Calculated properties

At the HSE level, Fe7InCN (F-43m) shows a maximum site-projected spin moment of 3.163 μ_B.
According to GGA-PBEsol, LaMnSbO6 (P312) (at 9 GPa) has a maximum site-projected spin moment of 2.663 μ_B, a magnetocrystalline anisotropy energy E_MCA (positive favors an easy axis) of -0.001 meV atom⁻¹, a MAE per unit volume (positive for easy-axis anisotropy) of -0.015 MJ/m³ and an orbital moment of the most magnetic element of -0.022 μ_B.
According to LDA, NiTa2Cl12 (P-1) (uniaxial strain ε = -2.4% along [100]) has a maximum site-projected spin moment of 1.344 μ_B.
At the HSEsol level, Sr2Cu2Cr2TeS5 (Pm) shows a maximum site-projected spin moment of 3.070 μ_B.